| compound | symmetry | functional | V/N [Å³/atom] |
|---|---|---|---|
| Sn₂SbTaO₆ | #38 | rev-vdW-DF2 | 16.5 |